First-principles data

C6H6/Ru(10-15), 1.35 nm² cell by rev-vdW-DF2 → work function (0.7 per nm²) 4.38 eV, mean Bader charge per adsorbate (0.7 per nm²) -0.32 e, work function (1.5 per nm²) 3.98 eV, mean Bader charge per adsorbate (1.5 per nm²) -0.39 e, work function (2.2 per nm²) 3.72 eV, mean Bader charge per adsorbate (2.2 per nm²) -0.50 e
W(110) with its terrace covered by 8.0 F per nm², etch step *WO2F + *F → WO2F2(g) (the W is an adatom, and takes F from the terrace), 1.13 nm² cell by r²SCAN+rVV10 (remark: not checked against measurements; the saddle may be that of another motion) → activation barrier (from the start of the path) 0.32 eV, reverse barrier (from the adsorbed products) 0.12 eV, overall barrier (largest rise from any state to a later one, desorption included) 4.17 eV
elementary step Si3H8* → SiH3SiH2SiH2* + H* on NiSi(111) (Ni/Si termination, Si precoverage 2.6 nm⁻²), 1.16 nm² cell by RPBE//rev-vdW-DF2 (remark: it binds differently on the clean surface) → energy of the transition state less that on the clean surface, both relative to the gas 0.71 eV
OH-terminated SiO2(101) (α-cristobalite, single silanols, 4.9 OH nm⁻²), etch step (*NH)2(*O)SiF + HF(g) → (*NH)2SiF2 + *OH (HF breaking the Si-O back bond; NH in place of two of the site's O neighbours), 1.63 nm² cell by r²SCAN+rVV10 → highest occupied level of the slab (before the step, relative to vacuum) -7.32 eV, lowest unoccupied level of the slab (before the step, relative to vacuum) -1.47 eV, change in the cell's outward dipole (at the transition state, from the surface before the step) -0.14 e Å
dissociation of adsorbed SiH3I into SiH2I* and H* on Si-terminated CoSi2(111) by rev-vdW-DF2 (remark: the saddle is mainly another motion than the bond's breaking) → Si-H distance in the transition state (breaking bond) 1.53 Å, magnitude of the transition state's imaginary frequency (rigid slab) 80 cm-1, net Bader charge on the adsorbate in the transition state 0.01 e, zero-point correction to the forward barrier -0.04 eV
substitutional nitrogen impurity (N_O) in amorphous In-Ga-Zn-O of composition In:Ga:Zn = 3:2:1, at an O site originally bonded to Ga at 1.88 Å, Ga at 1.89 Å, In at 2.25 Å, In at 2.29 Å by HISS (remark: a learned potential made the glass; not checked against measurements, and a related check on crystals missed; a single hole may be bound too weakly; one site in one model) → transition level below conduction band (+1/0) 1.25 eV, transition level below conduction band (0/-1) 1.41 eV, transition level above valence band (+1/0) 2.07 eV, transition level above valence band (0/-1) 1.91 eV
monoclinic HfO2 [P21/c], interstitial Ag, in the lowest form on its migration path by PBEsol (remark: a rival form or path lies close; not checked against measurements) → relaxation volume (charge +2, Fermi level at the valence band top) 11.1 Å³, relaxation volume (charge +2, Fermi level at the conduction band bottom) 14.1 Å³
gas-phase ion-pair formation e⁻ + Hnacnac → CH3NHCCHC(CH3)NCH3⁺ + CH3⁻ + e⁻, parent molecule: N,N'-dimethyl-2,4-pentanediimine (enamine) by r²SCAN-D4//ωB97X-D3(BJ) (remark: not checked against measurements) → thermochemical threshold energy at 0 K 10.13 eV
gas-phase silylation MoH2Cp2 + SiH4 → MoH2(SiH3)Cp + CpH by PBE0-D3(BJ)//ωB97X-D3(BJ) (remark: not checked against measurements) → reaction enthalpy at 298 K 246.8 kJ/mol
gaseous SiF3(NH2), name: aminotrifluorosilane by CCSD(T)//ωB97X-D3(BJ) (remark: not checked against measurements) → vertical ionization energy 11.51 eV, adiabatic ionization energy 10.68 eV
molybdenum [Im-3m], Al-F complex (substitutional Al and off-center substitutional F on two Mo sites), 108-site supercell by RPBE on rescaled r²SCAN geometries (remark: the same calculation in r2SCAN missed its lab check on indium's pairs in Cu and Ag; may include binding to the vacancy beside F) → binding energy (of the most stable configuration found, positive if they attract) 0.255 eV
ScAl7N8 [Cm], W at an interstitial site, an ordered alloy, in the growth that favours it most, with chemical potentials relative to the elements of 0 eV for W by r²SCAN with HSE06 band edges (remark: a lower state may be missing; an unsure finite-size correction; not checked against measurements) → formation energy with Fermi level at valence band top (charge +6) -2.37 eV, formation energy with Fermi level at valence band top (charge +5) -1.75 eV, formation energy with Fermi level at valence band top (charge +4) -0.81 eV, formation energy with Fermi level at valence band top (charge +3) 0.80 eV
polar Pca2₁ phase of Hf0.5Zr0.5O2 with 6.25 cat.% Al and compensating vacancies on 1.56% of O sites, (001) film at -3% biaxial strain, one quasi-random Hf15Zr15Al2O63 cell, uniform polarization reversal with oxygen crossing the cation planes, through Pbcm by LDA (remark: the same calculation in r2SCAN+rVV10 missed its lab check; real films switch at far lower fields) → intrinsic coercive field from the path's steepest slope (forward) 15.8 MV/cm, intrinsic coercive field from the path's steepest slope (backward) 12.8 MV/cm
formation of MoO2Cl and CH3Cl from MoO2Cl2 and CH3 via gas-phase abstraction by ωB97M-V//ωB97X-D3(BJ) (remark: this method missed its lab check on transition metals' reaction enthalpies) → reaction enthalpy at 298 K 44.8 kJ/mol, Gibbs energy of reaction at 100 °C and 1 bar 36.6 kJ/mol, Gibbs energy of reaction at 200 °C and 1 bar 35.0 kJ/mol, Gibbs energy of reaction at 300 °C and 1 bar 33.6 kJ/mol, Gibbs energy of reaction at 400 °C and 1 bar 32.5 kJ/mol
Cl substituting for Al at the coincidence interface of Al3Sc(111) with Ti-terminated TiN(111), one solute atom per 0.87 nm², matched at 1:4 surface cells, rotated by 0°, TiN strained by -3.4% and -3.4% by RPBE (remark: not checked against measurements; an idealized interface, with no sites tried inside the TiN) → segregation energy from a substitutional site in bulk Al3Sc (negative if bound) (most stable site) -0.36 eV
TiN(110)/Pca2_1-Hf0.5Zr0.5O2(001)/TiN(110) heterostructure under short-circuit boundary conditions, 8 cation planes thick, ordered alloy, rock-salt TiN strained to fit the film, abrupt single-domain model, polarization counted from cubic fluorite by PBEsol with a finer k-mesh on r²SCAN+rVV10 geometries (remark: the same calculation in r2SCAN+rVV10 missed its lab check; includes any change in the interface's bonding) → change in the electron barrier on polarization switching (pointing away from the electrode minus toward it) 1.02 eV
AlH2(Me-amd) adsorbed on Al-terminated RuAl(100), Me-amd: N,N'-dimethylacetamidinate by optB88-vdW//rev-vdW-DF2 (remark: the same calculation in rev-vdW-DF2 missed its lab check on binding energies) → harmonic free energy of adsorption at 10 Pa (200 °C) -0.89 eV, harmonic free energy of adsorption at 10 Pa (300 °C) -0.57 eV, harmonic free energy of adsorption at 10 Pa (400 °C) -0.24 eV
bixbyite indium sesquioxide, defect pair of substitutional F on the O site and an In monovacancy, charge -1, spin 1/2, on the In site with 6 O at a mean 2.19 Å, about C1 symmetry, nucleus: In with 6 O at 2.13 to 2.26 Å, 4.76 Å from the atom with the most spin by PBEsol on HSE06 geometries (remark: this charge is never the stable one) → quadrupole coupling eQVzz/h of ¹¹⁵In -88.2 MHz, net spin on the atom (in its Voronoi cell) 0.002 electrons
gas-phase reaction Mg(OiPr)2 → Mg(OH)(OiPr) + propene by ωB97M(2)//PBE0-D3(BJ) (remark: not checked against measurements) → reaction enthalpy at 298 K 58.9 kJ/mol
gas-phase electron-impact dissociative ionization BH2F + e⁻ → H⁺ + BHF + 2e⁻ by B2GP-PLYP-D3(BJ)//ωB97X-D3(BJ) (remark: not checked against measurements) → thermochemical threshold energy at 0 K 17.96 eV
bare AlN(10-10), etch step *NH2 + *NH → *N + NH3(g) (NH3 forming from NH2 and a neighbouring NH; once the site has reacted with 3 HCl), 0.93 nm² cell by HSE06-D3(BJ)//r²SCAN+rVV10 (remark: not checked against measurements; the initial surface may have a lower form) → reaction energy (to the separated products) 4.61 eV, reaction energy (to the adsorbed products, before desorption) 2.90 eV
first transition state in the aqueous cleavage of the Si-C bond of Si(OH)F2-CH2SiH3 (a cluster model of SiC or SiCO) by acid hydrolysis with H3O⁺, 3 further explicit waters, etchant at 1 mol/L, associative path; at this point: Si-O forms by B3LYP-D4/C-PCM → Si-C distance (bond to the leaving group) 1.838 Å, magnitude of the imaginary frequency 126 cm-1, Si-O distance (forming bond) 2.314 Å, angle between the forming bond and the bond to the leaving group 85 degrees
isolated Cu adatom on Al(111) at an A step (square microfacet) by transition-state theory on PBEsol with r²SCAN+rVV10's prefactor (remark: the same calculation in r2SCAN+rVV10 missed its lab check on barriers; only a scale, as the barrier is under 3 kT) → rate per path of hopping on the terrace (25 °C) 6.7e+11 s⁻¹, rate per path of hopping on the terrace (100 °C) 8.7e+11 s⁻¹, rate per path of hopping on the terrace (250 °C) 1.2e+12 s⁻¹, rate per path of hopping on the terrace (400 °C) 1.4e+12 s⁻¹
formation of SiH2I and CH3I from SiH2I2 and CH3 via gas-phase abstraction by collision-limit rate theory on PW6B95-D3(BJ)//ωB97X-D3(BJ) (remark: no saddle was found, and the real rate may be far lower; a second search found a slower path, over a saddle) → log10 of an upper bound on the rate constant in cm³ molecule⁻¹ s⁻¹ (100 °C, high-pressure limit) -17.4, log10 of an upper bound on the rate constant in cm³ molecule⁻¹ s⁻¹ (200 °C, high-pressure limit) -15.6, log10 of an upper bound on the rate constant in cm³ molecule⁻¹ s⁻¹ (300 °C, high-pressure limit) -14.4, log10 of an upper bound on the rate constant in cm³ molecule⁻¹ s⁻¹ (400 °C, high-pressure limit) -13.5